{"compound": "monoclinic Mn₂Ta₂O₇", "space_group": "C2/m, no. 12", "method": "HSE", "remark": "not the ground state", "separation of the closest pair of atoms [Å]": 1.837}